Simulation summary

GdPtP [P-6m2], (11-20) face, 10.3-Å-thick slab by DFT-HSE06 -> calculated E_gap 0.0 eV
MgZr2N [R3m] by DFT (LDA) -> calculated E_gap 0.0 eV
GdTe2 [P4/nmm], (100) face, 6.6-Å-thick slab by DFT-HSE06 -> calculated E_gap 0.0 eV
Hg3STe2 [Cmc21], (100) face, 20.0-Å-thick slab by DFT-HSE06 -> calculated E_gap 0.8 eV
Ni3Cu2Al [P-3m1] by DFT-PBEsol -> calculated E_gap 0.0 eV
WCo5Al4 [P4/mmm], (110) face, 5.9-Å-thick slab by DFT-HSE06 -> calculated E_gap 0.0 eV
AuRhGeS4 [Imma] by DFT-r2SCAN -> calculated E_gap 0.7 eV
Mg2HgSe3 [Cc], (010) face, 6.4-Å-thick slab by MVS -> calculated E_gap 3.0 eV
AuCuSeS3 [P21/m] by DFT-r2SCAN -> calculated E_gap 0.5 eV
MgCd2Zn2S5 [Cm], (010) surface, 3.9 Å film by r2SCAN+D4 -> calculated E_gap 3.1 eV
V3Zn2N [P4132], (001) face, 9.7-Å-thick slab by DFT-HSE06 -> calculated E_gap 0.0 eV
Rh3Al [I4/mmm] by DFT-HSE06 -> calculated E_gap 0.0 eV
Sc6Al2O [Fm-3m], (111) face, 15.2-Å-thick slab by DFT-r2SCAN -> calculated E_gap 0.0 eV
MgZnTe2 [I-42d], (110) face, 6.7-Å-thick slab by DFT-r2SCAN -> calculated E_gap 2.3 eV
La3CoAl3Si2 [P-62m] by DFT-HSE06 -> calculated E_gap 0.0 eV
Ba3SrTaNbO9 [P3m1] by DFT-HSE06 -> calculated E_gap 4.5 eV
Ba2IrAuGe [P4/nmm], (110) face, 6.5-Å-thick slab by DFT (LDA) -> calculated E_gap 0.0 eV
Ti2VSi2Ge [Cmmm], (010) face, 4.3-Å-thick slab by DFT-HSE06 -> calculated E_gap 0.0 eV
Li2S [P63/mmc], (11-20) face, 9.7-Å-thick slab by HSE06@PBE -> calculated E_gap 4.2 eV
BaPdZn2 [R3m], (11-20) face, 8.8-Å-thick slab by DFT-HSE06 -> calculated E_gap 0.0 eV
laurionite-type SrHOI, (110) face, 9.2-Å-thick slab by HISS -> calculated E_gap 4.8 eV
SrCuGe [P63/mmc], (11-20) face, 6.2-Å-thick slab by DFT (LDA) -> calculated E_gap 0.0 eV
Pt3PdNi2Si6 [Pmm2] by HISS -> calculated E_gap 0.0 eV
Ti8Ir2Ga [C2/m], (110) face, 8.2-Å-thick slab by r2SCAN-L -> calculated E_gap 0.0 eV
NiPd5Fe2 [I4/mmm] by DFT-r2SCAN -> calculated E_gap 0.0 eV
SrCa3Zr4O12 [P-42m] by DFT-r2SCAN -> calculated E_gap 4.3 eV
AgInTeSe [P21] by DFT-HSE06 -> calculated E_gap 0.6 eV
YMnC2 [P63/mmc], (11-20) face, 8.4-Å-thick slab by DFT-HSE06 -> calculated E_gap 0.0 eV
ZnHgIn8Sb8Se2 [Cm] by DFT-HSE06 -> calculated E_gap 0.2 eV
Sc4GaGeC2 [P-6m2], (11-20) surface, 8.2 Å film by HISS -> calculated E_gap 0.0 eV
Tl4InBr5 [I4/m], (110) surface, 7.3 Å film by DFT-r2SCAN -> calculated E_gap 2.6 eV
CrAsSe [P213] by DFT-PBEsol -> calculated E_gap 0.7 eV